Computed values

According to r2SCAN meta-GGA, Ba8In8O19(2 0 1) surface [Cm, #8] (remark: may be polar) has a surface energy of 0.94 J/m².

According to r2SCAN meta-GGA, TaGeSi [P3212] has a volume of 15.2 Å³ per atom.

According to HSE06 with spin-orbit coupling, CdIn4Sb4S [R3m, #160] has a band gap by HSE06 with spin-orbit coupling of 0.04 eV and an inversion energy by HSE06 (negative if inverted) of 0.04 eV.

At the r2SCAN meta-GGA level, Zr4TlC3(01-18) surface [R-3m, #166] shows a work function of 3.60 eV.

According to Meep, on r2SCAN, Zr3In [P6_3/mmc, #194] has a contrast of the mask's dense lines of 94.9 % and a mask's difference in best focus between two pitches of 5.9 nm.

According to r2SCAN, for the best-conducting or the mean polarisation, HfTaAs [Pnma, #62] (remark: above a zero of ε1 at 1.27 eV that is too damped to count) has an energy of the lowest plasmon for the best-conducting or the mean polarisation of 20.62 eV.

At the r2SCAN+U level, MnGeF6(1 0 0) surface [Fm-3m, #225] shows an ionization potential of 8.03 eV.

At the the Bethe-Salpeter equation for an X-ray absorption spectrum (on r2SCAN's bands) level, β-K2SO4-type Ba2SiO4 (remark: at one of O's 3 sites) shows a cross-section at the first peak of the O K edge by the Bethe-Salpeter equation of 2.30 Mb.